| Crystal | Symmetry | Case | Theory | Remark | E$_{surf}$ [J m⁻²] | measured |
|---|---|---|---|---|---|---|
| titanium dioxide (TiO$_{2}$) | P3$_{2}$21 | (10-11)-oriented surface, 3.9 Å thin film | PBE | doubtful: it includes the strain energy of another functional's geometry | 0.5 | TiO2 (rutile, P42/mnm): mean surface energy 2.2 J/m² (anhydrous surface) |